DFT results

epsilon-dititanium nitride [P42/mnm, #136], -1.6% (001) biaxial strain by PBE -> electronic DOS in a window of about ±0.2 eV centered on the Fermi energy 0.498 states/eV per atom, strain-induced change in total energy 9.865 meV/atom, mean in-plane normal stress in the tension-positive convention -7.512 GPa
Pt2GaSb [Pmn21, #31] by WC -> electronic DOS in a window of about ±0.2 eV centered on the Fermi energy 0.257 states/eV per atom
WReS2Se2 [P3m1] by PBE+D3(BJ) -> electronic DOS in a window of about ±0.2 eV centered on the Fermi energy 0.495 states/eV per atom
Au4InSn [C2, #5] by PBE -> electronic DOS in a window of about ±0.2 eV centered on the Fermi energy 0.307 states/eV per atom